DFT results

formula; system; method; remark; result
aqueous cleavage of the Hf-O bond of Hf(OH)3-OAl(OH)2(H2O) (a cluster model of doped or mixed HfO2) by H2O2 (keeping its O-O bond); extra explicit waters: 3, etchant: 1 M, path: new group binds to the metal first; ωB97M-V/C-PCM//B3LYP-D4; "this method missed its lab check; the metal has fewer neighbors than in many solids, so may react far more easily than its film; the metal may hold too few waters; ωB97M-V's barriers on metals are below measured ones; forms with a further bridge, which can be much lower, were left out"; "Gibbs energy barrier at 25 °C (largest rise from the reactants or any minimum reached first) 66.7 kJ/mol; log10 of the Eyring rate per bond in s⁻¹ (25 °C, 1 mol/L of etchant) 1.1"
H3O⁺-promoted hydrolysis of the Si–N bond of the Si3N4 model cluster Si(NH2)2F-NHSiH3 in water; 4 added explicit waters, c(etchant) = 1 mol/L, associative path instead of the lowest path located; ωB97M-V/SMD//B3LYP-D4; "this method missed its lab check; a structure keeps a stray imaginary mode; ωB97M-V's Si-N barriers are far below those from measured etch rates"; Gibbs energy barrier at 25 °C (largest rise from the reactants or any minimum reached first) 37.6 kJ/mol
Si–C bond cleavage by aqueous HF2⁻ in the low-k organosilicate cluster model Si(OH)3-CH3; 3 added explicit waters, c(etchant) = 1 mol/L, associative path instead of the lowest path located; r2SCAN-D4/SMD//B3LYP-D4; this method missed its lab check; Gibbs energy barrier at 25 °C (largest rise from the reactants or any minimum reached first) 143.5 kJ/mol
aqueous oxidation of the Si-B bond of SiH2(OH)-BH3⁻ (a cluster model of boron-doped silicon) by HO2⁻; pathway other than the lowest located, oxidation via two or more elementary steps, 3 additional waters treated explicitly, 1 molar etchant; PBE0-D3(BJ)/SMD//B3LYP-D4; "this method missed its lab check; continuum solvation is poor at so high a charge"; Gibbs energy barrier at 25 °C (largest rise from the reactants or any minimum reached first) 83.9 kJ/mol
Ge–Si bond-breaking step in the wet etching of SiGe (modeled by the Ge(SiH3)(OH)2-SiH3 cluster) by aqueous HO2⁻ with retention of the etchant's O–O bond; microsolvated by 3 extra waters, 1 mol/L etchant, associative route; LC-ωPBE-D3(BJ)/SMD//B3LYP-D4; "this method missed its lab check; ωB97M-V's barriers for Ge and SiGe are far above those from measured etch rates"; "Gibbs energy barrier at 25 °C (largest rise from the reactants or any minimum reached first) 101.4 kJ/mol; log10 of the Eyring rate per bond in s⁻¹ (25 °C, 1 mol/L of etchant) -5.0"
H3O⁺-promoted hydrolysis of the Si–N bond of the Si3N4 model cluster Si(NH2)2(OH)-NHSiH3 in water; no further explicit waters, etchant at 1 mol/L, an alternative to the lowest path found, associative path; PBE0-D3(BJ)/SMD//B3LYP-D4; "this method missed its lab check; with so few waters the separated reactants lie too high, so the etchant seems too reactive; ωB97M-V's Si-N barriers are far below those from measured etch rates"; Gibbs energy barrier at 25 °C (largest rise from the reactants or any minimum reached first) 123.3 kJ/mol
Ge–Ge bond cleavage by water in the Ge cluster model GeF3-GeH3 in the aqueous phase; in pure water, 3 extra waters treated explicitly, associative pathway other than the most favorable one found; ωB97M-V/SMD//B3LYP-D4; "this method missed its lab check; ωB97M-V's barriers for Ge and SiGe are far above those from measured etch rates"; Gibbs energy barrier at 25 °C (largest rise from the reactants or any minimum reached first) 196.8 kJ/mol
the aqueous cleavage of the Si-O bond of Si(OH)2F-OSiH3 (a cluster model of SiO2) by H3PO4; 3 further explicit waters, etchant at 1 mol/L, an alternative to the lowest path found, associative path; DLPNO-CCSD(T)/CBS//B3LYP-D4 plus ωB97M-V/SMD solvation; this method missed its lab check; Gibbs energy barrier at 25 °C (largest rise from the reactants or any minimum reached first) 86.0 kJ/mol
aqueous cleavage of the P-O bond of PO(OH)2-OPO(OH)2 (a cluster model of phosphosilicate glass) by water (helped by H3PO4); 3 extra explicit H2O, [etchant] = 1 M, direct route, no adduct; LC-ωPBE-D3(BJ)/SMD//B3LYP-D4; this method missed its lab check; "Gibbs energy barrier at 25 °C (largest rise from the reactants or any minimum reached first) 127.3 kJ/mol; log10 of the Eyring rate per bond in s⁻¹ (25 °C, 1 mol/L of etchant) -9.5"
oxidative attack of H2O2 on the Ga–N bond of the GaCl2(H2O)–NH2 cluster model of GaN in water; 3 extra explicit H2O, [etchant] = 1 M, multistep oxidation pathway; LC-ωPBE-D3(BJ)/SMD//B3LYP-D4; "this method missed its lab check; the metal has fewer neighbors than in many solids, so may react far more easily than its film; the metal may hold too few waters; ωB97M-V's barriers on metals are below measured ones"; "Gibbs energy barrier at 25 °C (largest rise from the reactants or any minimum reached first) 194.1 kJ/mol; log10 of the Eyring rate per bond in s⁻¹ (25 °C, 1 mol/L of etchant) -21.2"
Ge-Cl cleavage by OH⁻(aq) in Ge(OH)3-Cl; 3 added explicit waters, c(etchant) = 1 mol/L, associative path instead of the lowest path located; r2SCAN-D4/SMD//B3LYP-D4; this method missed its lab check; Gibbs energy barrier at 25 °C (largest rise from the reactants or any minimum reached first) 31.4 kJ/mol
the aqueous cleavage of the Sn-O bond of Sn(OH)3-OIn(OH)2(H2O) (a cluster model of an oxide of In, Ga, Zn or Sn, such as IGZO or ITO) by water; 3 further explicit waters, in pure water, hydrolysis; ωB97M-V/SMD//B3LYP-D4; "this method missed its lab check; the metal has fewer neighbors than in many solids, so may react far more easily than its film; the metal may hold too few waters; ωB97M-V's barriers on metals are below measured ones; forms with a further bridge, which can be much lower, were left out"; "Gibbs energy barrier at 25 °C (largest rise from the reactants or any minimum reached first) 51.4 kJ/mol; log10 of the Eyring rate per bond in s⁻¹ (25 °C, in pure water) 3.8"
wet-etch step in which aqueous F⁻ breaks the Ge-Si bond of the SiGe cluster model GeH3-SiH3; 3 extra explicit H2O, [etchant] = 1 M, direct route, no adduct; DLPNO-CCSD(T)/CBS//B3LYP-D4 plus ωB97M-V/SMD solvation; "this method missed its lab check; ωB97M-V's barriers for Ge and SiGe are far above those from measured etch rates"; "Gibbs energy barrier at 25 °C (largest rise from the reactants or any minimum reached first) 181.6 kJ/mol; log10 of the Eyring rate per bond in s⁻¹ (25 °C, 1 mol/L of etchant) -19.0"
Si–Si bond-breaking reaction between HF and the silicon model molecule SiH3-SiH3 in H2O solution; 3 extra explicit H2O, [etchant] = 1 M, direct, adduct-free alternative to the lowest pathway found; ωB97M-V/C-PCM//B3LYP-D4; this method missed its lab check; Gibbs energy barrier at 25 °C (largest rise from the reactants or any minimum reached first) 120.7 kJ/mol
titanium silicate model compound Si(OH)3-OTi(OH)3 undergoing Si–O cleavage by HF combined with H3O⁺ in aqueous medium; associative route in 1 M pre-associated etchant with 3 extra explicit solvent waters; r2SCAN-D4/SMD//B3LYP-D4; "this method missed its lab check; the metal has fewer neighbors than in many solids, so may react far more easily than its film; the metal may hold too few waters; forms with a further bridge, which can be much lower, were left out"; "Gibbs energy barrier at 25 °C (largest rise from the reactants or any minimum reached first) 37.5 kJ/mol; log10 of the Eyring rate per bond in s⁻¹ (25 °C, 1 mol/L of preassociated etchant) 6.2"
aqueous cleavage of the Hf-O bond of Hf(OH)3-OSi(OH)3 (a cluster model of a silicate of Hf) by water; model with 3 extra explicit waters, bond hydrolysis in pure water; ωB97M-V/SMD//B3LYP-D4; "this method missed its lab check; the metal has fewer neighbors than in many solids, so may react far more easily than its film; the metal may hold too few waters; ωB97M-V's barriers on metals are below measured ones; forms with a further bridge, which can be much lower, were left out"; "Gibbs energy barrier at 25 °C (largest rise from the reactants or any minimum reached first) 54.5 kJ/mol; log10 of the Eyring rate per bond in s⁻¹ (25 °C, in pure water) 3.3"
F⁻-induced Ge–H bond scission in the SiGe model cluster Ge(SiH3)F2–H in water; 3 added explicit waters, c(etchant) = 1 mol/L, associative path instead of the lowest path located; ωB97M-V/C-PCM//B3LYP-D4; "this method missed its lab check; rough, as a constrained structure stands in for a saddle; ωB97M-V's barriers for Ge and SiGe are far above those from measured etch rates"; Gibbs energy barrier at 25 °C (largest rise from the reactants or any minimum reached first) 140.1 kJ/mol
the aqueous cleavage of the Ga-O bond of [Ga(OH)3-OSi(OH)3]⁻ (a cluster model of a silicate of Ga) by HF2⁻; 3 further explicit waters, etchant at 1 mol/L, an alternative to the lowest path found, a path on which the metal first binds the new group; ωB97M-V/C-PCM//B3LYP-D4; "this method missed its lab check; continuum solvation is poor at so high a charge; the metal has fewer neighbors than in many solids, so may react far more easily than its film; the metal may hold too few waters; ωB97M-V's barriers on metals are below measured ones; forms with a further bridge, which can be much lower, were left out"; Gibbs energy barrier at 25 °C (largest rise from the reactants or any minimum reached first) 39.9 kJ/mol
oxidation of the Ge–Si bond in the SiGe cluster model Ge(SiH3)2(OH)-SiH3 by HO2⁻ in water; pathway other than the lowest located, oxidation via two or more elementary steps, 3 additional waters treated explicitly, 1 molar etchant; ωB97M-V/SMD//B3LYP-D4; "this method missed its lab check; ωB97M-V's barriers for Ge and SiGe are far above those from measured etch rates"; Gibbs energy barrier at 25 °C (largest rise from the reactants or any minimum reached first) 32.0 kJ/mol
Y–O bond cleavage in YF2(H2O)-OY(OH)2(H2O) (a cluster model of Y2O3) by HF in aqueous solution; 3 additional explicit water molecules, 1 M etchant, alternative to the lowest pathway found, incoming group binds to the metal first; ωB97M-V/C-PCM//B3LYP-D4; "this method missed its lab check; the metal has fewer neighbors than in many solids, so may react far more easily than its film; the metal may hold too few waters; ωB97M-V's barriers on metals are below measured ones; forms with a further bridge, which can be much lower, were left out"; Gibbs energy barrier at 25 °C (largest rise from the reactants or any minimum reached first) 79.8 kJ/mol
aqueous cleavage of the Si-Si bond of Si(OSiH3)(SiH3)2-SiH3 (a cluster model of silicon under its native oxide) by water; in pure water, 3 extra waters treated explicitly, associative pathway other than the most favorable one found; PBE0-D3(BJ)/SMD//B3LYP-D4; this method missed its lab check; Gibbs energy barrier at 25 °C (largest rise from the reactants or any minimum reached first) 117.7 kJ/mol
F⁻-induced Si–Si bond scission in the silicon model cluster Si(OH)2F–SiH3 in water; 3 added explicit waters, c(etchant) = 1 mol/L, associative path instead of the lowest path located; DLPNO-CCSD(T)/CBS//B3LYP-D4 plus ωB97M-V/SMD solvation; this method missed its lab check; Gibbs energy barrier at 25 °C (largest rise from the reactants or any minimum reached first) 57.5 kJ/mol
the aqueous cleavage of the Si-O bond of Si(OH)F2-OSiH3 (a cluster model of SiO2) by HF2⁻ with NH4⁺; 3 further explicit waters, etchant at 1 mol/L, its parts already together, an alternative to the lowest path found, associative path; PBE0-D3(BJ)/SMD//B3LYP-D4; this method missed its lab check; Gibbs energy barrier at 25 °C (largest rise from the reactants or any minimum reached first) 47.5 kJ/mol
the aqueous cleavage of the Si-N bond of Si(OH)3-NHSiH3 (a cluster model of silicon nitride) by H3PO4; 3 further explicit waters, etchant at 1 mol/L, associative path; DLPNO-CCSD(T)/CBS//B3LYP-D4 plus ωB97M-V/SMD solvation; "this method missed its lab check; ωB97M-V's Si-N barriers are far below those from measured etch rates"; "Gibbs energy barrier at 25 °C (largest rise from the reactants or any minimum reached first) 49.6 kJ/mol; log10 of the Eyring rate per bond in s⁻¹ (25 °C, 1 mol/L of etchant) 4.1"